| Formula | Space group | Theory | Formation energy [eV per atom] | observed |
|---|---|---|---|---|
| LiTiV2F15 | P21 | r2SCAN+U+rVV10 | -3.03 | - |
| NiInO3 | #146 | DFT (r2SCAN) | -1.35 | - |
| Hf5Ge3 | P63/mcm | DFT (r2SCAN) | -0.74 | - |
| Al5As3S3 | Pna21 | r2SCAN+rVV10 | -0.87 | - |
| Na3BiTe3 | #198 | r2SCAN+rVV10 | -0.80 | - |
| Fe3Co5NiGaSi2 | #31 | DFT (r2SCAN) | -0.35 | - |
| Zr3Ru12AlC4 | #123 | hybrid DFT (HSE06) | -0.45 | - |
| IrAl2 | Fm-3m | DFT (r2SCAN) | -0.78 | - |
| MgMo3F20 | #147 | r2SCAN+U+rVV10 | -2.68 | - |
| Re7MnB16 | #187 | DFT (r2SCAN) | -0.43 | - |
| PdPtHgPb | #63 | DFT (r2SCAN) | -0.20 | - |
| CsBaTa2O6F | #123 | hybrid DFT (HSE06) | -3.05 | - |
| Y2CoHfO6 | P21/c | r2SCAN+U+rVV10 | -3.38 | - |
| TaSe2 (tantalum diselenide) | #12 | r2SCAN+D4 | -0.92 | - |
| MgSe | P63/mmc | DFT (r2SCAN) | -1.43 | MgSe (phase not stated): formation enthalpy = -65.2 kcal/mol, or -1.41 eV/atom (298 K) |
| CrTiO5 | #9 | DFT (r2SCAN) | -2.36 | - |
| Co15Ni2Sn | Cmcm | DFT (r2SCAN) | 0.01 | - |
| LiCa3RuO6 | #167 | DFT (r2SCAN) | -2.52 | - |
| Pd2Hg2Al | #139 | DFT (r2SCAN) | -0.46 | - |
| LuAuO2 | #166 | DFT (r2SCAN) | -2.40 | - |
| ZnO (zinc oxide) | #216 | DFT (r2SCAN) | -1.62 | ZnO (P63mc): formation enthalpy = -1.803 eV/atom (powder, 298 K, inactive, BET 0.5 m2/g) |
| CuMg2GaW4O16 | #13 | hybrid DFT (HSE06) | -2.14 | - |
| spinel tin nitride | - | DFT (PBEsol) | 0.09 | - |
| AgTa3V2O13 | #167 | DFT (PBEsol) | -2.43 | - |